DFT results

VPd7 in I4/mmm, +2% uniaxial strain along [110] by GFN1-xTB (tight binding) (remark: without LO-TO splitting) → top zone-centre optical mode 204 cm^-1
BrCl3Se4V4 in Cm by rVV10 → average bond length from Br to its 3 closest atoms 2.680 Å, average bond length from Cl to its 3 closest atoms 2.558 Å
fcc Cu, shear strain of +5.4% between the [001] and [110] directions by GGA-PBEsol → electronic density of states near the Fermi level (within about 0.2 eV) 0.298 states/eV per atom, average electron speed at the Fermi level 10.87 10⁵ m/s, direction-averaged Drude plasma frequency 9.116 eV, bulk resistivity × MFP, directional mean 6.484 10⁻¹⁶ Ω m², shear stress σ_s 5.067 GPa; vs expt.: unstrained Cu (Fm-3m): plasma energy = 8.88 eV (Drude fit to measured dielectric function)
O3SiZn in C2/m by LDA → electron band mass 0.34 mₑ